r2SCAN run on Y2Ta4Zn3N3 [#15] finished: Y 4d partial density of states at the Fermi level per eV per Y atom = 0.75, Ta 5d partial density of states at the Fermi level per eV per Ta atom = 0.73, Zn 3d partial density of states at the Fermi level per eV per Zn atom = 0.019, N 2p partial density of states at the Fermi level per eV per N atom = 0.093
r2SCAN run on Zr3Ni2RhAl3 [P-62m] finished: Zr 4d partial density of states at the Fermi level per eV per Zr atom = 0.80, Ni 3d partial density of states at the Fermi level per eV per Ni atom = 0.41, Rh 4d partial density of states at the Fermi level per eV per Rh atom = 0.31, Al 3p partial density of states at the Fermi level per eV per Al atom = 0.35